When Sc3RhGa2AlSn2 (Amm2) is calculated with DFT (r2SCAN), the mean Sc Bader volume is 12.3 Å3, the mean Rh Bader volume is 25.8 Å3, the mean Ga Bader volume is 18.4 Å3, the mean Al Bader volume is 10.4 Å3 and the mean Sn Bader volume is 32.3 Å3.

When Ca8Zn2P (C2/m) is calculated with DFT (r2SCAN), the mean Ca Bader volume is 25.4 Å3, the mean Zn Bader volume is 61.0 Å3 and the mean P Bader volume is 44.9 Å3.

When LaRhPdP2 (P4/nmm) is calculated with DFT (r2SCAN), the mean La Bader volume is 19.9 Å3, the mean Rh Bader volume is 16.6 Å3, the mean Pd Bader volume is 17.5 Å3 and the mean P Bader volume is 16.7 Å3.

We ran DFT (r2SCAN) on Cu3ZrSe4 (P-43m) and found that its mean Cu Bader volume is 15.6 Å3, its mean Zr Bader volume is 13.7 Å3 and its mean Se Bader volume is 31.3 Å3.

We ran DFT (r2SCAN) on La2Si3 (Cmcm) and found that its mean La Bader volume is 23.9 Å3 and its mean Si Bader volume is 22.8 Å3.

When La6CoIn2N (P-1) is calculated with DFT (r2SCAN), the mean La Bader volume is 26.6 Å3, the mean Co Bader volume is 22.6 Å3, the mean In Bader volume is 47.7 Å3 and the mean N Bader volume is 15.4 Å3.

We ran DFT (r2SCAN) on Ce(SH)2Br (P21/m) and found that its mean Ce Bader volume is 20.0 Å3, its mean H Bader volume is 7.5 Å3, its mean S Bader volume is 25.0 Å3 and its mean Br Bader volume is 34.9 Å3.

When Ba2BiSnS5 (Cmc21) is calculated with r²SCAN+rVV10, the mean Ba Bader volume is 26.6 Å3, the mean Bi Bader volume is 23.5 Å3, the mean Sn Bader volume is 19.8 Å3 and the mean S Bader volume is 30.4 Å3.

When LaMgTl (P-62m) is calculated with DFT (r2SCAN), the mean La Bader volume is 26.5 Å3, the mean Mg Bader volume is 10.9 Å3 and the mean Tl Bader volume is 48.5 Å3.

When C16H8S4Se4 (P-1) is calculated with r²SCAN+rVV10, the mean C Bader volume is 11.5 Å3, the mean H Bader volume is 6.5 Å3, the mean Se Bader volume is 30.3 Å3 and the mean S Bader volume is 25.6 Å3.

We ran DFT (r2SCAN) on LaRh6Si3Sb (P-6m2) and found that its mean La Bader volume is 19.2 Å3, its mean Rh Bader volume is 17.1 Å3, its mean Si Bader volume is 12.2 Å3 and its mean Sb Bader volume is 14.9 Å3.

We ran DFT (r2SCAN) on Ba2Ir3PdSb4 (P-4m2) and found that its mean Ba Bader volume is 24.5 Å3, its mean Ir Bader volume is 25.0 Å3, its mean Pd Bader volume is 20.8 Å3 and its mean Sb Bader volume is 22.4 Å3.

When Ta4VW3 (Pmmm) is calculated with DFT (r2SCAN), the mean Ta Bader volume is 15.7 Å3, the mean V Bader volume is 12.5 Å3 and the mean W Bader volume is 19.4 Å3.

We ran r²SCAN+U on Tl-1212 TlBa2PrCu2O7 and found that its mean Tl Bader volume is 19.5 Å3, its mean Ba Bader volume is 22.1 Å3, its mean Pr Bader volume is 15.8 Å3, its mean Cu Bader volume is 10.3 Å3 and its mean O Bader volume is 13.2 Å3.

We ran DFT (r2SCAN) on Y2Ni3AuSn4 (P-4m2) and found that its mean Y Bader volume is 17.0 Å3, its mean Ni Bader volume is 16.9 Å3, its mean Au Bader volume is 24.3 Å3 and its mean Sn Bader volume is 22.7 Å3.

When SrZn2Si2 (P21/m) is calculated with DFT (r2SCAN), the mean Sr Bader volume is 18.1 Å3, the mean Zn Bader volume is 16.1 Å3 and the mean Si Bader volume is 22.5 Å3.

We ran DFT (r2SCAN) on Sr2Pd4Zn3Ge (P-4m2) and found that its mean Sr Bader volume is 18.5 Å3, its mean Pd Bader volume is 23.2 Å3, its mean Zn Bader volume is 16.0 Å3 and its mean Ge Bader volume is 19.3 Å3.

We ran DFT (r2SCAN) on SrAl2Ge2 (I4/mmm) and found that its mean Sr Bader volume is 20.6 Å3, its mean Al Bader volume is 9.1 Å3 and its mean Ge Bader volume is 36.6 Å3.

When cubic cesium lead fluoride (Pm-3m) is calculated with DFT (r2SCAN), the mean Cs Bader volume is 38.0 Å3, the mean Pb Bader volume is 21.0 Å3 and the mean F Bader volume is 17.9 Å3.

When Ir2ZnIn (P4/mmm) is calculated with DFT (r2SCAN), the mean Ir Bader volume is 18.7 Å3, the mean Zn Bader volume is 9.9 Å3 and the mean In Bader volume is 13.1 Å3.

When La4Zn2S (C2/m) is calculated with DFT (r2SCAN), the mean La Bader volume is 29.4 Å3, the mean Zn Bader volume is 31.4 Å3 and the mean S Bader volume is 26.9 Å3.

When Gd3ZnAlS7 (P63) is calculated with DFT (r2SCAN), the mean Gd Bader volume is 16.8 Å3, the mean Zn Bader volume is 12.5 Å3, the mean Al Bader volume is 5.0 Å3 and the mean S Bader volume is 27.1 Å3.

We ran DFT (r2SCAN) on La3IrGa3Si2 (P-62m) and found that its mean La Bader volume is 22.0 Å3, its mean Ir Bader volume is 25.0 Å3, its mean Ga Bader volume is 18.3 Å3 and its mean Si Bader volume is 26.0 Å3.

We ran DFT (r2SCAN) on Ni2RhPdSi2 (P4mm) and found that its mean Ni Bader volume is 10.8 Å3, its mean Rh Bader volume is 16.1 Å3, its mean Pd Bader volume is 15.7 Å3 and its mean Si Bader volume is 10.1 Å3.

When BaPdAl4 (Pmma) is calculated with DFT (r2SCAN), the mean Ba Bader volume is 28.7 Å3, the mean Pd Bader volume is 34.8 Å3 and the mean Al Bader volume is 17.1 Å3.

We ran r²SCAN+rVV10 on Bi2Ge2S5 (P-3m1) and found that its mean Bi Bader volume is 21.9 Å3, its mean Ge Bader volume is 16.8 Å3 and its mean S Bader volume is 26.3 Å3.

We ran DFT (r2SCAN) on Mg4NiRh3 (R-3m) and found that its mean Mg Bader volume is 5.2 Å3, its mean Ni Bader volume is 19.6 Å3 and its mean Rh Bader volume is 25.2 Å3.

We ran DFT (r2SCAN) on SrZnSn3 (I4mm) and found that its mean Sr Bader volume is 22.0 Å3, its mean Zn Bader volume is 19.8 Å3 and its mean Sn Bader volume is 32.3 Å3.

When FePd9Bi2 (P4/mmm) is calculated with DFT (r2SCAN), the mean Fe Bader volume is 11.1 Å3, the mean Pd Bader volume is 16.3 Å3 and the mean Bi Bader volume is 18.6 Å3.

When BaMnNpO5 (C2/c) is calculated with r²SCAN+U, the mean Ba Bader volume is 25.4 Å3, the mean Mn Bader volume is 12.9 Å3, the mean Np Bader volume is 14.1 Å3 and the mean O Bader volume is 16.2 Å3.

When LaCrN3 (C2/c) is calculated with DFT (r2SCAN), the mean La Bader volume is 19.0 Å3, the mean Cr Bader volume is 8.0 Å3 and the mean N Bader volume is 15.7 Å3.

We ran DFT (r2SCAN) on CoPd6Zn (P4/mmm) and found that its mean Co Bader volume is 11.0 Å3, its mean Pd Bader volume is 15.4 Å3 and its mean Zn Bader volume is 11.2 Å3.